First-principles data

The (11-20) face of BaScIrO<sub>6</sub> (barium scandium iridium oxide) in #149 (slab thickness = 8.0 Å) was studied in GGA-PBEsol, where its workfunction equals 5.82 eV.